Calculated properties

When tetragonal copper strontium tin selenide Cu2SrSnSe4 in I-42m is calculated with r2SCAN, the theoretical smallest direct gap is 0.753 eV.
When tetragonal silver tantalum niobium sulfide Ag6TaNbS8 in P-4m2 is calculated with LDA (remark: doubtful: it includes the strain energy of another functional's geometry), the formation energy is -0.5 eV per atom.
We ran CHGNet 0.3.0+D3(BJ) (machine-learned potential) on tetragonal magnesium silver zirconium selenide MgAg2ZrSe4 in I-4 (+1.2% isotropic strain within the (001) plane) and found that its energy relative to the unstrained cell is 0.231 meV/atom and its mean in-plane stress, positive in tension is 0.068 GPa.
We ran r2SCAN on tetragonal intermetallic AuNi2In2 in I4mm and found that its formation energy is 0.1 eV per atom.
When tetragonal barium cobalt fluoride Ba2CoF6 in I4/mmm is calculated with TASK, the density of states within about 0.2 eV of the Fermi level is 0.503 states/eV per atom, the spin polarisation near the Fermi level is -100 % and the largest spin moment on one atom is 2.767 μB.
When orthorhombic TaWMo4CuIr in Pmm2 (+3% biaxial (010) strain at constant perpendicular cell length) is calculated with PBEsol, the energy relative to the unstrained cell is 50.79 meV/atom and the mean in-plane stress, positive in tension is 16.64 GPa.
When tetragonal intermetallic Ca2Au5Al2 in P4/mmm is calculated with r2SCAN, the volume is 20 Å³ per atom.
We ran PBEsol on Pt5Au in Cmmm and found that its density of states within about 0.2 eV of the Fermi level is 1.380 states/eV per atom.